Relaxed structures from a DFT study of Mg on Zr's site next to Sc on Zr's site in ZrO2 (P21/c)

They can include metastable forms, forms that only their symmetry keeps from distorting, and reference structures, such as a clean host or a free molecule. Many lattices were held, and may come from another functional. Learned potentials proposed many of the starting structures, and made any amorphous part.

A supercell with the defect (1 Mg, 192 O, 1 Sc and 94 Zr atoms, charge -1), relaxed in r2SCAN:
288
Lattice="12.0302 0 -10.5408 -14.5985 -5.2249 -5.2313 -8.5834 10.4497 -10.5017" pbc="T T T"
Zr -10.237 5.437 -24.749
O -6.671 6.571 -23.771
O -11.337 3.876 -23.527
O -9.489 6.098 -22.828
O -4.343 6.106 -22.847
Zr -7.762 4.995 -22.551
Zr -12.91 4.999 -22.539
Zr -5.534 7.621 -22.134
O -8.95 3.486 -21.827
O -7.098 1.264 -21.139
O -7.101 6.493 -21.14
O -1.949 6.492 -21.146
O -11.77 3.951 -20.898
O -6.62 3.951 -20.904
O -1.471 9.179 -20.913
O -9.917 1.727 -20.206
O -4.756 1.714 -20.236
O -4.76 6.94 -20.228
O -9.92 6.952 -20.199
O 0.386 6.957 -20.226
Zr -13.355 2.825 -19.911
Zr -8.19 2.828 -19.913
Zr -3.042 2.825 -19.928
Zr 2.127 8.046 -19.94
Zr -3.044 8.052 -19.924
Zr -5.96 0.228 -19.5
Zr -16.268 5.441 -19.475
Zr -11.109 5.436 -19.486
Zr -5.96 5.442 -19.499
Zr -0.801 5.443 -19.511
O -14.538 4.348 -19.195
O -9.378 4.341 -19.195
O -4.265 4.285 -19.152
O 0.929 9.565 -19.222
O -7.528 1.343 -18.502
O -2.37 1.344 -18.512
O -12.682 6.564 -18.499
O -7.531 6.558 -18.505
O -2.38 6.561 -18.519
O 2.783 6.562 -18.532
O -7.046 -1.335 -18.269
O -17.358 3.898 -18.255
O -12.209 3.879 -18.268
O -7.047 3.883 -18.261
O -1.904 3.883 -18.288
O -1.899 9.1 -18.282
O -10.35 0.881 -17.576
O -0.034 0.88 -17.603
O -5.162 0.953 -17.608
O -15.508 6.11 -17.564
O -10.352 6.1 -17.569
O -5.176 6.137 -17.626
O -0.042 6.099 -17.6
O 5.113 6.096 -17.611
Zr -8.626 -0.218 -17.286
Zr -3.475 -0.214 -17.292
Zr -18.925 5.007 -17.262
Zr -13.788 4.998 -17.276
Zr -8.622 5.005 -17.276
Zr -3.475 5.006 -17.284
Zr 1.694 5.011 -17.319
Zr -11.551 2.389 -16.863
Zr -1.219 2.395 -16.883
Zr -11.545 7.615 -16.86
Zr -6.381 7.601 -16.865
Zr -1.229 7.608 -16.873
Zr 3.925 7.608 -16.895
Zr -6.388 2.403 -16.831
O -4.668 -1.717 -16.575
O -14.972 3.493 -16.558
O -9.822 3.491 -16.576
O 0.501 3.491 -16.602
O -4.668 8.714 -16.565
O 0.496 8.712 -16.595
O -4.755 3.649 -16.371
O -2.803 -3.948 -15.891
O -13.115 1.264 -15.873
O -7.954 1.278 -15.88
O -2.817 1.289 -15.87
O 2.353 1.271 -15.914
O -13.128 6.497 -15.873
O -7.967 6.509 -15.868
O -2.802 6.483 -15.891
O 2.348 6.492 -15.901
O -2.328 -1.257 -15.654
O -2.325 3.94 -15.68
O 2.83 3.956 -15.673
O -2.331 9.171 -15.651
O -7.485 -1.275 -15.649
O -17.775 3.979 -15.631
O -12.641 3.955 -15.641
O -7.502 3.966 -15.624
O -7.476 9.176 -15.645
O -5.627 -3.496 -14.954
O -0.475 -3.484 -14.962
O -10.79 1.725 -14.951
O -5.584 1.653 -14.987
O -0.471 1.729 -14.975
O 4.687 1.719 -14.993
O -5.57 6.832 -14.993
O -0.472 6.954 -14.971
O -15.912 1.698 -14.944
O -15.938 6.969 -14.939
O -10.8 6.967 -14.942
Zr -9.057 -2.401 -14.654
Zr -3.892 -2.396 -14.663
Zr 1.255 -2.389 -14.677
Zr -14.227 2.82 -14.653
Zr -9.084 2.847 -14.663
Zr 1.251 2.837 -14.681
Zr 6.407 2.837 -14.686
Zr -9.073 8.073 -14.664
Zr -19.336 2.816 -14.649
Zr -3.849 2.791 -14.633
Zr -3.894 8.039 -14.649
Zr 3.485 0.222 -14.26
Zr 3.488 5.444 -14.259
Zr -11.98 0.212 -14.232
Zr -6.801 0.198 -14.249
Zr -1.654 0.224 -14.223
Zr -11.996 5.446 -14.234
Zr -1.688 5.429 -14.229
Zr -17.125 5.451 -14.223
Zr -6.873 5.486 -14.169
O 0.059 -0.876 -13.955
O 0.068 4.341 -13.965
O 5.212 4.339 -13.961
O -10.246 -0.88 -13.945
O -5.086 -0.905 -13.942
O -20.546 4.348 -13.915
O -15.403 4.345 -13.929
O -10.284 4.35 -13.949
O -5.109 9.533 -13.938
O -5.385 3.971 -13.596
O -3.236 -3.888 -13.256
O -8.389 1.348 -13.261
O 1.914 1.347 -13.275
O 7.065 1.351 -13.27
O -8.433 6.563 -13.262
O -3.218 6.589 -13.266
O 1.918 6.566 -13.272
O -13.542 1.339 -13.239
O -3.253 1.319 -13.239
O -13.564 6.578 -13.24
O -2.775 3.889 -13.105
O -7.92 -1.357 -13.021
O -2.753 -1.351 -13.019
O -13.069 -1.347 -13.008
O 2.389 -1.337 -13.038
O -18.212 3.876 -13.001
O -13.076 3.88 -13.004
O -8.001 3.889 -13.02
O 2.399 3.88 -13.038
O -7.918 9.1 -13.019
O -6.06 6.158 -12.377
O -6.06 -4.354 -12.319
O -6.09 0.824 -12.333
O -16.363 0.886 -12.321
O -11.211 0.881 -12.32
O -0.921 0.908 -12.329
O 4.244 0.882 -12.345
O 9.399 0.877 -12.344
O -11.243 6.102 -12.312
O -0.893 6.11 -12.347
O -5.429 3.531 -12.174
Zr 5.968 -0.218 -12.053
Zr -14.656 -0.219 -12.03
Zr -9.489 -0.228 -12.032
Zr -4.331 -0.225 -12.018
Zr 0.792 -0.199 -12.043
Zr -14.646 5.006 -12.017
Zr -9.518 5.014 -12.014
Zr 0.808 4.997 -12.048
Mg -4.253 5.21 -12.011
Zr -7.272 2.38 -11.692
Zr -7.247 -2.835 -11.606
Zr -2.096 -2.838 -11.614
Zr -17.553 2.377 -11.599
Zr -12.409 2.387 -11.602
Zr 3.054 2.396 -11.628
Zr 8.212 2.391 -11.634
Zr -2.194 2.472 -11.607
Zr -12.409 7.624 -11.596
Zr -7.215 7.6 -11.614
Zr -2.11 7.597 -11.614
O -5.515 -1.754 -11.32
O -10.67 -1.734 -11.311
O -0.371 -1.734 -11.327
O 4.783 -1.734 -11.341
O -15.836 3.504 -11.286
O -10.687 3.494 -11.307
O -0.403 3.511 -11.325
O 4.783 3.492 -11.336
O -10.676 8.711 -11.316
O -5.519 8.744 -11.304
O -8.821 -3.958 -10.616
O -3.67 -3.963 -10.624
O -13.977 1.267 -10.608
O -8.824 1.278 -10.649
O -3.683 1.251 -10.621
O 1.482 1.272 -10.64
O 6.635 1.267 -10.643
O -8.818 6.49 -10.625
O -3.641 6.54 -10.594
O -13.49 -1.272 -10.371
O -8.329 -1.25 -10.392
O -3.185 -1.281 -10.39
O 1.961 -1.268 -10.405
O -8.323 3.947 -10.413
O -3.263 3.925 -10.388
O 1.955 3.95 -10.411
O -13.5 3.953 -10.373
O -8.353 9.193 -10.38
O -6.446 1.828 -9.841
O -11.63 -3.497 -9.683
O -6.499 -3.481 -9.681
O -11.638 1.729 -9.689
O -1.349 1.737 -9.707
O 3.813 1.731 -9.711
O -6.488 6.974 -9.695
Zr -15.069 -2.39 -9.378
Zr -9.899 -2.379 -9.396
Zr -4.761 -2.398 -9.403
Zr 0.39 -2.394 -9.415
Zr -9.908 2.835 -9.408
Zr 0.367 2.83 -9.424
Sc -4.672 2.786 -9.306
Zr -12.829 0.219 -8.971
Zr -2.522 0.23 -8.993
Zr 2.623 0.218 -8.997
Zr 7.785 0.214 -9.002
Zr -7.616 0.29 -9.034
Zr -7.63 5.421 -8.99
Zr -2.575 5.409 -9.028
O -16.265 -0.88 -8.652
O -11.103 -0.881 -8.684
O -0.791 -0.879 -8.701
O 4.353 -0.884 -8.707
O -5.926 -0.843 -8.72
O -11.102 4.342 -8.687
O -0.811 4.335 -8.699
O -5.917 4.351 -8.74
O -9.255 -3.87 -7.989
O -9.23 1.347 -8.014
O -4.064 1.328 -7.955
O 1.055 1.339 -8.008
O 6.206 1.334 -8.014
O -4.105 6.561 -7.991
O 1.54 -1.355 -7.776
O -8.753 -1.326 -7.769
O -3.621 -1.35 -7.762
O -8.768 3.88 -7.768
O -13.93 -1.338 -7.74
O -3.586 3.89 -7.719
O -12.069 -4.337 -7.058
O -6.884 0.93 -7.125
O -1.744 0.885 -7.068
O 3.384 0.876 -7.08
Zr -10.331 -0.218 -6.781
Zr -5.178 -0.206 -6.782
Zr -0.034 -0.219 -6.788
Zr 5.108 -0.228 -6.788
Zr -5.186 4.991 -6.801
Zr -8.11 -2.818 -6.357
Zr -8.104 2.398 -6.358
Zr 2.195 2.393 -6.363
Zr -13.258 -2.828 -6.337
Zr -2.949 2.393 -6.348
O -11.53 -1.724 -6.051
O -6.387 -1.711 -6.069
O -1.234 -1.729 -6.07
O -6.388 3.501 -6.055
O -1.223 3.495 -6.052
O -9.686 -3.941 -5.358
O -4.533 1.27 -5.354
O 0.629 1.268 -5.372
O -9.2 -1.263 -5.13
O -4.05 -1.265 -5.135
O -4.054 3.952 -5.121
O -2.198 1.736 -4.428
Zr -5.629 -2.385 -4.15
Zr -3.393 0.224 -3.721
Zr 1.773 0.219 -3.734
O -6.815 -0.874 -3.428
O -1.666 -0.87 -3.438
O 0.196 1.343 -2.744
O -4.486 -1.337 -2.504
Zr -0.897 -0.224 -1.518

A supercell with the defect (1 Mg, 192 O and 95 Zr atoms, charge -2), relaxed in r2SCAN:
288
Lattice="12.0302 0 -10.5408 -14.5985 -5.2249 -5.2313 -8.5834 10.4497 -10.5017" pbc="T T T"
Zr -10.238 5.435 -24.75
O -6.672 6.57 -23.771
O -11.342 3.879 -23.524
O -9.492 6.096 -22.828
O -4.347 6.099 -22.84
Zr -7.763 4.994 -22.556
Zr -12.917 5.001 -22.536
Zr -5.534 7.622 -22.131
O -8.953 3.489 -21.827
O -7.101 1.27 -21.13
O -7.101 6.492 -21.143
O -1.95 6.493 -21.15
O -11.777 3.953 -20.894
O -6.62 3.955 -20.91
O -1.468 9.18 -20.917
O -9.923 1.737 -20.197
O -4.768 1.734 -20.213
O -9.926 6.958 -20.199
O -4.773 6.966 -20.213
O 0.382 6.963 -20.225
Zr -13.364 2.821 -19.907
Zr -8.192 2.834 -19.914
Zr -3.041 2.833 -19.931
Zr -3.041 8.055 -19.925
Zr 2.12 8.055 -19.942
Zr -5.955 0.221 -19.495
Zr -16.273 5.441 -19.473
Zr -11.113 5.439 -19.484
Zr -5.959 5.444 -19.503
Zr -0.801 5.443 -19.511
O -14.539 4.349 -19.194
O -9.381 4.348 -19.2
O -4.225 4.353 -19.225
O 0.926 9.572 -19.223
O -7.53 1.345 -18.505
O -2.382 1.345 -18.52
O -12.685 6.567 -18.5
O -7.533 6.569 -18.512
O -2.377 6.567 -18.52
O 2.772 6.568 -18.527
O -7.049 -1.345 -18.272
O -12.21 3.879 -18.265
O -7.047 3.884 -18.28
O -1.896 3.881 -18.293
O -1.897 9.103 -18.285
O -17.361 3.902 -18.249
O -10.351 0.874 -17.571
O -5.202 0.87 -17.582
O -0.051 0.878 -17.595
O -15.51 6.108 -17.561
O -10.357 6.096 -17.567
O -5.202 6.1 -17.59
O -0.046 6.099 -17.598
O 5.098 6.105 -17.593
Zr -8.622 -0.218 -17.282
Zr -3.47 -0.215 -17.289
Zr -18.933 5.003 -17.263
Zr -13.792 4.991 -17.272
Zr -8.619 5.006 -17.276
Zr -3.474 5.001 -17.296
Zr 1.681 5.001 -17.309
Zr -11.539 2.393 -16.856
Zr -6.383 2.397 -16.858
Zr -1.245 2.396 -16.874
Zr -11.544 7.615 -16.861
Zr -6.383 7.617 -16.866
Zr -1.237 7.606 -16.867
Zr 3.916 7.617 -16.885
O -4.657 -1.739 -16.583
O -14.979 3.49 -16.56
O -9.817 3.491 -16.574
O -4.652 3.479 -16.602
O 0.495 3.487 -16.596
O -4.654 8.717 -16.594
O 0.493 8.711 -16.595
O -2.807 -3.951 -15.891
O -13.109 1.267 -15.869
O -7.966 1.264 -15.881
O -2.802 1.264 -15.888
O 2.346 1.268 -15.898
O -13.125 6.492 -15.87
O -7.96 6.496 -15.882
O -2.818 6.49 -15.892
O 2.344 6.491 -15.898
O -2.328 -1.269 -15.653
O -7.489 3.947 -15.653
O -2.329 3.957 -15.671
O 2.825 3.956 -15.666
O -7.484 9.185 -15.651
O -2.324 9.179 -15.653
O -7.479 -1.274 -15.645
O -17.784 3.961 -15.628
O -12.636 3.953 -15.638
O -5.63 -3.493 -14.951
O -0.477 -3.487 -14.96
O -5.631 1.725 -14.957
O -0.473 1.736 -14.967
O 4.673 1.736 -14.964
O -5.627 6.976 -14.969
O -0.48 6.952 -14.967
O -15.916 1.71 -14.939
O -10.781 1.733 -14.944
O -15.941 6.965 -14.93
O -10.798 6.964 -14.942
Zr -9.055 -2.391 -14.651
Zr -3.897 -2.394 -14.664
Zr 1.248 -2.388 -14.674
Zr -19.344 2.794 -14.658
Zr -14.224 2.824 -14.659
Zr -9.047 2.833 -14.651
Zr 1.244 2.842 -14.673
Zr 6.404 2.832 -14.681
Zr -9.052 8.045 -14.657
Zr -3.895 8.048 -14.651
Zr -3.913 2.874 -14.628
Zr 3.484 0.221 -14.255
Zr 3.489 5.444 -14.256
Zr -11.969 0.218 -14.229
Zr -6.812 0.224 -14.237
Zr -1.674 0.238 -14.24
Zr -17.13 5.44 -14.222
Zr -11.977 5.439 -14.229
Zr -6.774 5.442 -14.203
Zr -1.71 5.427 -14.211
O -5.086 -0.887 -13.953
O 0.06 -0.87 -13.966
O -5.108 4.335 -13.996
O 5.221 4.35 -13.969
O 0.073 4.353 -13.964
O -5.093 9.575 -13.951
O -10.235 -0.872 -13.945
O -20.545 4.343 -13.92
O -15.401 4.349 -13.932
O -10.257 4.34 -13.943
O -3.238 -3.885 -13.257
O -8.385 1.342 -13.257
O -3.257 1.341 -13.254
O 1.914 1.348 -13.267
O 7.068 1.341 -13.275
O -8.444 6.571 -13.254
O -3.216 6.606 -13.269
O 1.922 6.568 -13.27
O -13.539 1.344 -13.238
O -13.555 6.57 -13.24
O -13.055 -1.343 -13.003
O -7.91 -1.348 -13.013
O -2.753 -1.348 -13.025
O 2.389 -1.339 -13.036
O -18.213 3.873 -13.002
O -13.073 3.882 -13.007
O -7.926 3.885 -13.018
O -2.723 3.882 -13.05
O 2.406 3.881 -13.036
O -7.91 9.107 -13.023
O -6.062 -4.351 -12.32
O -16.366 0.88 -12.306
O -11.208 0.881 -12.312
O -6.06 0.86 -12.323
O -0.917 0.894 -12.337
O 4.243 0.873 -12.337
O 9.398 0.872 -12.349
O -11.229 6.095 -12.31
O -6.099 6.133 -12.347
O -0.887 6.111 -12.334
Zr 5.973 -0.221 -12.055
Mg -4.393 5.069 -12.108
Zr -14.646 -0.218 -12.027
Zr -9.467 -0.198 -12.025
Zr -4.326 -0.216 -12.034
Zr 0.795 -0.203 -12.049
Zr -14.645 5.004 -12.019
Zr -9.481 5.01 -12.031
Zr 0.817 5.004 -12.048
Zr -7.247 -2.831 -11.604
Zr -2.098 -2.835 -11.616
Zr -17.556 2.382 -11.596
Zr -12.401 2.395 -11.603
Zr -7.17 2.441 -11.597
Zr 3.056 2.396 -11.625
Zr 8.213 2.391 -11.634
Zr -2.143 2.459 -11.625
Zr -12.403 7.614 -11.601
Zr -7.229 7.586 -11.628
Zr -2.139 7.573 -11.616
O -10.666 -1.728 -11.316
O -5.518 -1.742 -11.32
O -0.369 -1.739 -11.334
O 4.788 -1.74 -11.347
O -15.827 3.487 -11.305
O -10.68 3.495 -11.311
O -5.495 3.49 -11.306
O -0.351 3.484 -11.335
O 4.792 3.485 -11.343
O -10.679 8.713 -11.317
O -5.522 8.73 -11.315
O -8.826 -3.957 -10.616
O -3.672 -3.961 -10.627
O -13.977 1.272 -10.609
O -8.82 1.276 -10.613
O -3.668 1.253 -10.628
O 1.492 1.266 -10.638
O 6.636 1.265 -10.646
O -8.832 6.495 -10.616
O -3.657 6.489 -10.599
O -13.497 -1.267 -10.376
O -8.337 -1.267 -10.386
O -3.186 -1.277 -10.394
O 1.96 -1.27 -10.406
O -13.497 3.958 -10.379
O -8.346 3.963 -10.384
O 1.976 3.954 -10.405
O -8.36 9.195 -10.379
O -3.096 3.882 -10.314
O -11.645 -3.485 -9.683
O -6.495 -3.491 -9.689
O -11.646 1.736 -9.683
O -6.484 1.729 -9.685
O -1.315 1.713 -9.703
O 3.816 1.738 -9.708
O -6.503 6.967 -9.683
Zr -15.072 -2.392 -9.389
Zr -9.917 -2.387 -9.399
Zr -4.764 -2.393 -9.404
Zr 0.388 -2.392 -9.414
Zr -9.909 2.829 -9.407
Zr 0.38 2.831 -9.42
Zr -4.754 2.877 -9.45
Zr -12.835 0.224 -8.97
Zr -7.677 0.232 -8.986
Zr -2.525 0.235 -8.998
Zr 2.625 0.219 -8.998
Zr 7.78 0.216 -9.005
Zr -7.676 5.447 -8.98
Zr -2.549 5.426 -9.019
O -16.255 -0.875 -8.673
O -11.106 -0.873 -8.684
O -5.953 -0.879 -8.692
O -0.796 -0.882 -8.699
O 4.361 -0.871 -8.719
O -11.104 4.347 -8.685
O -5.966 4.349 -8.666
O -0.781 4.35 -8.698
O -9.257 -3.87 -7.987
O -9.257 1.344 -7.986
O -4.093 1.348 -7.999
O 1.057 1.343 -8.005
O 6.209 1.343 -8.016
O -4.111 6.562 -7.98
O -8.777 -1.339 -7.755
O -3.621 -1.346 -7.766
O 1.536 -1.342 -7.778
O -8.776 3.878 -7.755
O -13.927 -1.342 -7.745
O -3.631 3.895 -7.741
O -12.08 -4.339 -7.054
O -6.926 0.878 -7.058
O -1.768 0.879 -7.068
O 3.387 0.879 -7.082
Zr -10.35 -0.215 -6.767
Zr -5.189 -0.211 -6.785
Zr -0.044 -0.22 -6.786
Zr 5.113 -0.224 -6.792
Zr -5.199 5.005 -6.768
Zr -2.965 2.397 -6.366
Zr 2.202 2.398 -6.368
Zr -13.267 -2.829 -6.338
Zr -8.112 -2.826 -6.349
Zr -8.112 2.393 -6.345
O -11.535 -1.733 -6.051
O -6.381 -1.731 -6.063
O -1.231 -1.74 -6.077
O -1.231 3.489 -6.072
O -6.389 3.49 -6.046
O -9.686 -3.95 -5.356
O -4.536 1.271 -5.366
O 0.622 1.272 -5.377
O -9.205 -1.266 -5.124
O -4.051 -1.266 -5.138
O -4.054 3.955 -5.125
O -2.206 1.739 -4.439
Zr -5.627 -2.392 -4.149
Zr -3.383 0.218 -3.727
Zr 1.765 0.217 -3.736
O -6.813 -0.873 -3.433
O -1.659 -0.878 -3.443
O 0.186 1.345 -2.747
O -4.483 -1.345 -2.507
Zr -0.896 -0.226 -1.523

A supercell with the defect (192 O, 1 Sc and 95 Zr atoms, charge -1), relaxed in r2SCAN:
288
Lattice="12.0302 0 -10.5408 -14.5985 -5.2249 -5.2313 -8.5834 10.4497 -10.5017" pbc="T T T"
Zr -10.257 5.435 -24.749
O -6.673 6.568 -23.769
O -11.347 3.883 -23.524
O -9.497 6.098 -22.83
O -4.343 6.102 -22.844
Zr -12.92 5.003 -22.537
Zr -7.765 5.005 -22.546
Zr -5.521 7.617 -22.127
O -8.953 3.49 -21.832
O -1.976 6.515 -21.168
O -7.102 1.27 -21.137
O -7.106 6.495 -21.139
O -11.771 3.958 -20.896
O -6.625 3.956 -20.906
O -1.468 9.187 -20.915
O -9.923 1.735 -20.202
O -4.764 1.733 -20.215
O -9.927 6.964 -20.201
O -4.776 6.96 -20.212
O 0.387 6.964 -20.239
Zr -13.35 2.829 -19.913
Zr -8.197 2.831 -19.917
Zr -3.022 2.852 -19.927
Zr -3.017 8.023 -19.921
Zr 2.081 8.038 -19.943
Zr -5.95 0.226 -19.501
Zr -16.265 5.442 -19.482
Zr -11.112 5.444 -19.491
Zr -5.956 5.444 -19.497
Sc -0.791 5.43 -19.489
O -14.536 4.349 -19.191
O -4.242 4.341 -19.21
O -9.382 4.351 -19.205
O 0.923 9.58 -19.219
O -7.528 1.344 -18.509
O -2.376 1.332 -18.523
O -12.687 6.57 -18.5
O -7.538 6.568 -18.508
O -2.404 6.574 -18.497
O 2.785 6.568 -18.529
O -7.05 -1.343 -18.277
O -17.356 3.881 -18.256
O -12.205 3.88 -18.269
O -7.056 3.881 -18.275
O -1.916 3.861 -18.281
O -1.887 9.109 -18.288
O -10.354 0.876 -17.574
O -5.198 0.877 -17.582
O -0.044 0.878 -17.594
O -15.51 6.099 -17.561
O -10.358 6.099 -17.573
O -5.206 6.1 -17.581
O -0.035 6.117 -17.58
O 5.114 6.106 -17.602
Zr -8.623 -0.216 -17.289
Zr -3.467 -0.218 -17.299
Zr -18.93 5.005 -17.265
Zr -13.779 5.005 -17.278
Zr -8.626 5.006 -17.287
Zr -3.451 5.014 -17.313
Zr 1.658 5.007 -17.327
Zr -11.542 2.392 -16.861
Zr -6.38 2.398 -16.868
Zr -1.239 2.398 -16.887
Zr -11.541 7.618 -16.861
Zr -6.384 7.613 -16.87
Zr -1.231 7.597 -16.897
Zr 3.915 7.617 -16.891
O -4.657 -1.735 -16.584
O -14.966 3.49 -16.561
O -9.813 3.488 -16.576
O -4.659 3.494 -16.578
O 0.487 3.488 -16.581
O -4.661 8.714 -16.579
O 0.491 8.725 -16.586
O -2.811 -3.956 -15.888
O -13.116 1.27 -15.866
O -7.96 1.27 -15.88
O -2.811 1.27 -15.89
O 2.345 1.267 -15.896
O -13.115 6.495 -15.871
O -7.962 6.493 -15.879
O -2.808 6.493 -15.877
O 2.347 6.498 -15.897
O -2.327 -1.268 -15.657
O -2.325 3.957 -15.654
O 2.822 3.954 -15.665
O -2.332 9.183 -15.656
O -7.48 -1.267 -15.647
O -17.787 3.955 -15.626
O -12.635 3.956 -15.641
O -7.482 3.957 -15.646
O -7.482 9.181 -15.646
O -5.631 -3.489 -14.954
O -0.481 -3.492 -14.959
O -0.48 1.733 -14.958
O 4.675 1.74 -14.966
O -10.78 6.958 -14.952
O -5.631 6.961 -14.951
O -0.478 6.959 -14.957
O -15.939 1.737 -14.931
O -10.783 1.735 -14.947
O -5.631 1.738 -14.949
O -15.936 6.961 -14.931
Zr -9.054 -2.392 -14.657
Zr -3.904 -2.394 -14.668
Zr 1.25 -2.396 -14.674
Zr -9.055 2.832 -14.658
Zr -3.901 2.837 -14.671
Zr 1.248 2.833 -14.677
Zr 6.406 2.833 -14.684
Zr -9.056 8.056 -14.658
Zr -3.898 8.055 -14.668
Zr -19.363 2.831 -14.634
Zr -14.209 2.838 -14.643
Zr 3.489 0.22 -14.257
Zr 3.484 5.443 -14.264
Zr -11.972 0.224 -14.224
Zr -6.819 0.221 -14.239
Zr -1.665 0.221 -14.249
Zr -17.12 5.443 -14.212
Zr -11.97 5.445 -14.231
Zr -6.817 5.446 -14.237
Zr -1.664 5.446 -14.247
O -5.089 -0.874 -13.954
O 0.064 -0.877 -13.962
O 0.063 4.347 -13.955
O 5.219 4.352 -13.975
O -5.089 9.572 -13.95
O -10.242 -0.874 -13.946
O -20.554 4.346 -13.921
O -15.397 4.346 -13.929
O -10.24 4.345 -13.946
O -5.089 4.349 -13.949
O -3.241 -3.879 -13.259
O -3.24 1.345 -13.258
O 1.912 1.343 -13.266
O 7.067 1.345 -13.276
O -3.239 6.569 -13.253
O 1.913 6.566 -13.267
O -13.55 1.348 -13.235
O -8.393 1.345 -13.25
O -13.543 6.563 -13.244
O -8.39 6.57 -13.25
O -13.064 -1.344 -13.006
O -7.913 -1.342 -13.017
O -2.76 -1.343 -13.026
O 2.394 -1.343 -13.037
O -18.223 3.881 -12.996
O -13.06 3.886 -13.015
O -7.91 3.882 -13.016
O -2.759 3.881 -13.024
O 2.396 3.881 -13.034
O -7.911 9.106 -13.017
O 9.4 0.88 -12.354
O -6.063 -4.34 -12.322
O -16.367 0.876 -12.303
O -11.217 0.879 -12.315
O -6.064 0.875 -12.32
O -0.912 0.873 -12.326
O 4.243 0.876 -12.34
O -11.204 6.107 -12.33
O -6.061 6.103 -12.321
O -0.909 6.1 -12.326
Zr -14.638 -0.218 -12.015
Zr -9.492 -0.214 -12.026
Zr -4.334 -0.218 -12.037
Zr 0.822 -0.22 -12.045
Zr 5.973 -0.228 -12.05
Zr -14.627 5.013 -11.996
Zr -9.489 5.005 -12.025
Zr -4.334 5.006 -12.034
Zr 0.821 5.005 -12.043
Zr -7.253 -2.831 -11.609
Zr -2.096 -2.833 -11.62
Zr -17.551 2.396 -11.582
Zr -12.413 2.41 -11.589
Zr -7.253 2.394 -11.605
Zr -2.096 2.394 -11.617
Zr 3.059 2.392 -11.628
Zr 8.211 2.393 -11.638
Zr -12.405 7.597 -11.574
Zr -7.252 7.619 -11.604
Zr -2.096 7.618 -11.615
O -10.674 -1.737 -11.313
O -5.52 -1.735 -11.323
O -0.366 -1.739 -11.335
O 4.78 -1.731 -11.342
O -15.845 3.505 -11.298
O -10.672 3.49 -11.314
O -5.519 3.488 -11.321
O -0.365 3.485 -11.331
O 4.789 3.489 -11.345
O -10.678 8.724 -11.315
O -5.52 8.716 -11.32
O -8.824 -3.956 -10.619
O -3.672 -3.954 -10.627
O -13.98 1.262 -10.608
O -8.816 1.263 -10.621
O -3.67 1.269 -10.627
O 1.485 1.268 -10.637
O 6.635 1.272 -10.647
O -8.819 6.491 -10.621
O -3.671 6.493 -10.626
O -13.495 -1.274 -10.377
O -8.344 -1.27 -10.384
O -3.189 -1.267 -10.397
O 1.961 -1.269 -10.405
O -13.509 3.943 -10.397
O -8.34 3.955 -10.387
O -3.188 3.956 -10.395
O 1.965 3.956 -10.405
O -8.343 9.178 -10.388
O -11.647 -3.491 -9.681
O -6.494 -3.487 -9.69
O -11.644 1.724 -9.688
O -6.492 1.738 -9.688
O -1.341 1.74 -9.697
O 3.815 1.737 -9.71
O -6.488 6.957 -9.693
Zr -15.07 -2.396 -9.386
Zr -9.916 -2.394 -9.395
Zr -4.766 -2.392 -9.407
Zr 0.39 -2.395 -9.417
Zr -9.929 2.849 -9.386
Zr -4.764 2.833 -9.404
Zr 0.393 2.83 -9.414
Zr -12.833 0.22 -8.971
Zr -7.684 0.223 -8.978
Zr -2.526 0.219 -8.987
Zr 2.639 0.211 -8.996
Zr 7.776 0.217 -9.007
Zr -7.682 5.443 -8.976
Zr -2.525 5.445 -8.986
O -16.256 -0.88 -8.673
O -11.103 -0.882 -8.68
O -5.95 -0.872 -8.694
O -0.795 -0.873 -8.706
O 4.36 -0.887 -8.709
O -11.087 4.331 -8.667
O -5.945 4.35 -8.692
O -0.793 4.35 -8.704
O -9.255 -3.882 -7.988
O -9.256 1.344 -7.985
O -4.101 1.344 -7.996
O 1.055 1.342 -8.006
O 6.203 1.346 -8.017
O -4.098 6.568 -7.996
O -8.771 -1.344 -7.755
O -3.62 -1.342 -7.767
O 1.534 -1.346 -7.776
O -8.75 3.881 -7.752
O -3.616 3.88 -7.765
O -13.926 -1.349 -7.745
O -6.926 0.877 -7.058
O -1.772 0.873 -7.069
O 3.385 0.873 -7.079
O -12.076 -4.349 -7.05
Zr -10.349 -0.218 -6.765
Zr -5.198 -0.218 -6.775
Zr -0.039 -0.22 -6.787
Zr 5.116 -0.228 -6.798
Zr -5.193 5.007 -6.775
Zr -2.957 2.392 -6.355
Zr 2.197 2.391 -6.367
Zr -13.264 -2.834 -6.336
Zr -8.11 -2.832 -6.346
Zr -8.114 2.4 -6.346
O -11.536 -1.738 -6.05
O -6.379 -1.738 -6.063
O -1.227 -1.737 -6.077
O -6.377 3.488 -6.06
O -1.226 3.486 -6.074
O -9.684 -3.957 -5.356
O -4.533 1.267 -5.366
O 0.621 1.267 -5.377
O -9.204 -1.27 -5.125
O -4.05 -1.271 -5.135
O -4.046 3.956 -5.135
O -2.202 1.734 -4.441
Zr -5.622 -2.395 -4.139
Zr -3.391 0.215 -3.723
Zr 1.766 0.217 -3.736
O -6.812 -0.876 -3.434
O -1.659 -0.878 -3.444
O 0.193 1.342 -2.747
O -4.485 -1.345 -2.503
Zr -0.904 -0.224 -1.522
